DFT results

## InGaZnO4 (amorphous), Zn atom (bonded to 4 O; to 5 O without the defect; 3.46 Å from the defect) at interstitial H (charge -1; as H on metal; nearest metals Ga at 1.6 Å, Zn at 1.7 Å, In at 2.9 Å, Zn at 3.0 Å and Zn at 3.5 Å)
HSE06 on r2SCAN geometries results
remark: such values missed their lab check; a learned potential made the glass; usually not the lowest form at this charge; includes a lasting rearrangement of the glass
C_Q (e²qQ/h) of ⁶⁷Zn: 25.8 MHz